First-principles data

| Crystal | Space group | System | Functional | Remark | Result | experiment |
|---|---|---|---|---|---|---|
| AlB2-type ZrB2 | P6/mmm | +1% biaxial strain in the (10-10) plane, other dimensions held | PBEsol | - | density of states within about 0.2 eV of the Fermi level 0.104 states/eV per atom; Drude plasma energy (mean over directions) 4.409 eV; resistivity times mean free path, ρλ (mean over directions) 22.88 10⁻¹⁶ Ω m²; energy relative to the unstrained cell 3.950 meV/atom; mean in-plane stress, positive in tension 6.164 GPa | - |
| Zn2SrSb2 | P-3m1, trigonal | - | PBE | doubtful | density of states within about 0.2 eV of the Fermi level 0.042 states/eV per atom | - |
| Zr2TiN3 | I4/mmm, tetragonal | lattice parameters set to HfZr2N3 values | r²SCAN | - | density of states within about 0.2 eV of the Fermi level 0.372 states/eV per atom; Drude plasma energy (mean over directions) 6.705 eV; Drude plasma energy (in the basal plane) 7.735 eV; Drude plasma energy (along c) 3.900 eV; resistivity times mean free path, ρλ (mean over directions) 8.371 10⁻¹⁶ Ω m²; resistivity times mean free path, ρλ (in the basal plane) 6.492 10⁻¹⁶ Ω m² | - |
| 3R-CaSi2 | R-3m, rhombohedral | -1.2% [1-100] uniaxial strain | PBEsol | - | density of states within about 0.2 eV of the Fermi level 0.246 states/eV per atom; mean Fermi velocity 4.096 10⁵ m/s; Drude plasma energy (mean over directions) 2.470 eV; resistivity times mean free path, ρλ (mean over directions) 39.67 10⁻¹⁶ Ω m²; energy relative to the unstrained cell 1.080 meV/atom; uniaxial stress, positive in tension -1.374 GPa | - |
| AlNaSi | P4/nmm, tetragonal | - | PBE | - | density of states within about 0.2 eV of the Fermi level 0.137 states/eV per atom | - |
| Cu3Au-type Ir3Zr | - | - | PBE | - | density of states within about 0.2 eV of the Fermi level 0.710 states/eV per atom; mean Fermi velocity 4.990 10⁵ m/s | - |
| Al2Cu | Cmcm, orthorhombic | lattice parameters set to TiAl2 values | PBE | - | density of states within about 0.2 eV of the Fermi level 0.414 states/eV per atom | - |
| AlTiN2 | I-42d, tetragonal | - | LDA | - | density of states within about 0.2 eV of the Fermi level 0.583 states/eV per atom | - |
| AlB2-type HfB2 | - | - | r²SCAN | - | density of states within about 0.2 eV of the Fermi level 0.095 states/eV per atom | - |
| TiN | - | +3.6% [001] uniaxial strain | PBE | - | density of states within about 0.2 eV of the Fermi level 0.443 states/eV per atom; mean Fermi velocity 6.741 10⁵ m/s; Drude plasma energy (mean over directions) 7.514 eV; Drude plasma energy (in the basal plane) 7.635 eV; Drude plasma energy (along c) 7.266 eV; resistivity times mean free path, ρλ (mean over directions) 6.102 10⁻¹⁶ Ω m² | unstrained TiN (Fm-3m): plasma energy = 7 eV |
| TaGa3 | I4/mmm | - | vdW-DF2 | - | density of states within about 0.2 eV of the Fermi level 0.201 states/eV per atom | - |
| ε-ZrH2 | - | -3.6% [100] uniaxial strain, lateral dimensions fixed | PBEsol | - | density of states within about 0.2 eV of the Fermi level 0.212 states/eV per atom; mean Fermi velocity 4.276 10⁵ m/s; Drude plasma energy (mean over directions) 3.763 eV; resistivity times mean free path, ρλ (mean over directions) 18.34 10⁻¹⁶ Ω m²; energy relative to the unstrained cell 9.396 meV/atom; uniaxial stress, positive in tension -9.242 GPa | - |
| TaWC | R3m, rhombohedral | - | PBEsol | - | density of states within about 0.2 eV of the Fermi level 0.510 states/eV per atom; mean Fermi velocity 5.174 10⁵ m/s; shear modulus (Hill average) 97.43 GPa; Young's modulus (Hill average) 263.1 GPa; elastic constant C11 494.3 GPa; elastic constant C12 156.2 GPa | - |
| Zn5Ca | P6/mmm, hexagonal | - | PBEsol+D3(BJ) | - | density of states within about 0.2 eV of the Fermi level 0.317 states/eV per atom | - |
| Al2LaSb2 | P-3m1, trigonal | - | WC | - | density of states within about 0.2 eV of the Fermi level 0.642 states/eV per atom | - |
| PbLu3C | Pm-3m, cubic | - | SCAN | - | density of states within about 0.2 eV of the Fermi level 0.410 states/eV per atom | - |